Crystal  Space group  System  Theory  Remark  Result
ScInSe2  R3m  (11-20) surface, 5.7 Å film  r2SCAN+SOC  -  CBM depth below vacuum 3.8 eV
In2Al3P3Sb2  R3m  (11-20) surface, 4.2 Å film  DFT (PBEsol)  -  surface formation energy 0.5 J/m^2
Au2InSb  P-6m2, No. 187  (11-20)-oriented surface, 8.6 Å film  r2SCAN meta-GGA  -  surface formation energy 0.7 J/m^2
chalcopyrite CuInTe2  -  point defect Mo_{Cu}, 1 in 8  DFT (PBEsol)  -  theoretical HOMO-LUMO energy gap ΔEHL 0.000 eV
AsNbPTa  Cc, No. 9  neutral point defect V_{Nb} (site 1 of 2), 32-atom cell, from the pure elements  r2SCAN+rVV10  -  defect formation enthalpy ΔHf 4.3 eV
NiPtO3  R-3  -  r2SCAN+rVV10  not the ground state  orientationally averaged effective hole mass (harmonic average) 1.368 mₑ; maximum spin magnetic moment on a single atom 1.632 μB
K2Li2O4Pb  C2/m, No. 12  -  SevenNet-l3i5 (machine-learned potential)  -  formation energy -1.5 eV atom⁻¹
C3Ta2Zr  I4/mmm, No. 139  neutral point defect V_{C} (next to 2 Ta and 4 Zr), 30-atom cell, from the pure elements  SevenNet-l3i5 (machine-learned potential)  -  defect formation enthalpy ΔHf 0.8 eV
GaInMn2O6  R3, No. 146  neutral point defect V_{In}, 40-atom cell  HSE06 hybrid DFT  -  theoretical maximum gap around the Fermi energy 0.369 eV; theoretical HOMO-LUMO energy gap ΔEHL 0.000 eV; total spin magnetic moment of the cell 29 μB; maximum spin magnetic moment on a single atom 3.864 μB
CaLiSn  P-6m2, No. 187  (11-20)-oriented surface, 9.7 Å film  WC  doubtful: it includes the strain energy of another functional's geometry  surface formation energy 0.9 J/m^2
Cu2PdCo4Ni  P4/mmm  -  PBEsol+DMFT  -  largest long-lived d-shell local moment in the paramagnetic state 1.378 μB; largest instantaneous d-shell moment m_inst 1.781 μB; quasiparticle mass renormalisation 4.436
layered LiO2Rh  -  point defect Mg_{Li}, 1 in 13  PET-OMat-S (machine-learned potential)  -  substitutional energy -0.4 eV
CsHgLiSe2  I-4m2, No. 119  -  PET-OMAD-S (machine-learned potential)  -  shear modulus (VRH average) 13.47 GPa; Hill Young's modulus EH 33.93 GPa; elastic modulus C11 50.65 GPa; elastic modulus C12 10.36 GPa; elastic modulus C13 15.02 GPa; elastic modulus C33 31.98 GPa
AuNb5  Cmmm, No. 65  (100)-oriented surface, 9.2 Å film  r2SCAN meta-GGA  -  surface formation energy 2.2 J/m^2
C2Hf2NZr  P-3m1, No. 164  -  TASK  -  theoretical Eg 0.0 eV
La8S5Sb2Se  Fmmm, No. 69  -  vdW-DF2  doubtful: it includes the strain energy of another functional's geometry  formation energy -2.0 eV atom⁻¹
CaNO2Ta  I4/mcm, No. 140  -  r2SCAN+D3(BJ)  -  formation energy -2.7 eV atom⁻¹
BaCoLa2O12SrTe2  R3, No. 146  -  HSE06 hybrid DFT  -  volume per atom 13 Å^3/atom
S3SeW2  P2_1/m, No. 11  two-dimensional (2D) nanosheet, 2 layers  vdW-DF-cx  -  E_vac − E_VBM 5.0 eV
Ga2Se5  C2/m  -  rVV10  -  volume per atom 26 Å^3/atom
Ca2SrTe3  P-3m1, No. 164  (11-20)-oriented surface, 13.6 Å film  HSE12s+SOC  -  theoretical Eg 2.1 eV
TiNiCu2  P21/m  -  DFT (PBEsol)  -  volume per atom 12 Å^3/atom
ZnBi2O6  P-31m  (11-20) surface, 10.9 Å film  optPBE-vdW  -  CBM depth below vacuum 7.2 eV
Cs2Sb  Pnma, No. 62  (100)-oriented surface, 16.0 Å film  r2SCAN+D3(BJ)-ATM  -  theoretical Eg 0.2 eV